PBEsol run on Mo-Co-Rh-Ga compound MoCoRhGa (P4/mmm), 2/2 SL finished: density of states within about 0.4 eV of the Fermi energy = 0.857 states/eV per atom, DOS spin polarization near E_F = 10.39 %, largest single-site spin moment (m_max) = 0.690 Bohr magnetons
PBEsol run on Ti-Mn-V-Mo compound TiMnV4Mo2 (Pmmn), 2/2 SL finished: density of states within about 0.4 eV of the Fermi energy = 1.063 states/eV per atom
optB86b-vdW run on manganese nickel nitride (MnNiN) (P2/m), 1/1 SL finished: density of states within about 0.4 eV of the Fermi energy = 0.687 states/eV per atom, DOS spin polarization near E_F = -9.07 %, largest single-site spin moment (m_max) = 1.644 Bohr magnetons
HSEsol run on Ba-Ca-Zn-Cd compound BaCa2Zn2Cd2 (R-3m) finished: density of states within about 0.4 eV of the Fermi energy = 0.656 states/eV per atom
r2SCAN run on Co-Ni-Pt compound CoNiPt2 (Pmmm), 3/3 SL finished: density of states within about 0.4 eV of the Fermi energy = 0.953 states/eV per atom, DOS spin polarization near E_F = -59.21 %, largest single-site spin moment (m_max) = 2.132 Bohr magnetons
TM run on Mo2NiPt (Pmm2), 1 + 1 superlattice finished: density of states within about 0.4 eV of the Fermi energy = 0.758 states/eV per atom
LDA run on Mg-Co-Ga compound Mg2Co2Ga3 (C2/m) finished: density of states within about 0.4 eV of the Fermi energy = 0.591 states/eV per atom
TM run on Fe-Ru-Ir compound Fe6RuIr (P-6m2), 1/1 SL finished: density of states within about 0.4 eV of the Fermi energy = 1.219 states/eV per atom
r2SCAN run on Sr2Ni4GaGe (Pmm2), 1 + 1 superlattice (remark: doubtful: the average over energy may be far from the value at the Fermi level itself, and can even change the other way) finished: density of states within about 0.4 eV of the Fermi energy = 0.453 states/eV per atom
rev-vdW-DF2 run on Ge2BiAsSe2 (P2_1/m), 2/2 SL finished: density of states within about 0.4 eV of the Fermi energy = 0.180 states/eV per atom
TASK run on OsRuAl4 (Pmc21), 1 + 1 superlattice finished: density of states within about 0.4 eV of the Fermi energy = 0.336 states/eV per atom
TASK run on NbTaAl (P63/mmc) finished: density of states within about 0.4 eV of the Fermi energy = 0.597 states/eV per atom